Simulation summary

rev-vdW-DF2 on r2SCAN+rVV10 geometries predicts that one triplet O2 molecule in amorphous SiBCN with 8% H (modelled as Si28B24N54C8H10) (at one cell's lowest site, centred 2.66 Å from the nearest atom of the undisturbed glass, closest contact O to H 2.27 Å) (remark: not checked against measurements; the glass is a bond-switching model; the search can miss sites where the gas takes an electron or reacts; another electronic state may be lower; a lower site may be missing) has an E_sol (vs. free gas, < 0 if bound) of -0.41 eV.

PBE0-D3(BJ) on r2SCAN+rVV10 geometries gives one N2 molecule in amorphous HfSiO4 (at one cell's lowest site, centred 2.97 Å from the nearest atom of the undisturbed glass, closest contact N to Hf 2.65 Å) (remark: not checked against measurements; a learned potential made the glass) an E_sol (vs. free gas, < 0 if bound) of -0.34 eV.